LDA run on UAs2 [Pnma, #62], +3.6% equibiaxial strain in (100) finished: theoretical band gap = 0.0 eV; vs measured: unstrained UAs2 (P4/nmm): band gap = 0 eV (a metal, no gap)
MS1 run on HfAl2BaO6 [R32, #155] finished: harmonic average of the effective mass of holes over crystal directions = 1.039 m_0
HSE06 run on Mg2CaS3 [C2/c, #15] finished: formation enthalpy = -1.8 eV per atom
PBEsol run on AlCo4Ti5 [P4/mmm, #123], -3% equibiaxial strain in (110) (remark: doubtful) finished: magnetic moment per atom = 0.2 Bohr magnetons per atom
BEEF-vdW run on Fe2MnSi3 [Cmmm, #65] finished: formation enthalpy = -0.3 eV per atom
BEEF-vdW run on AgS [C2/c, #15] finished: theoretical band gap = 0.0 eV
r2SCAN+SOC run on Al2CuPtTi2 [P-6m2, #187] finished: mean atomic volume = 15 Å³/atom
HSE06 run on PbCO3 [Pmmn], at 2 GPa (remark: doubtful) finished: harmonic average of the effective mass of holes over crystal directions = 2.575 m_0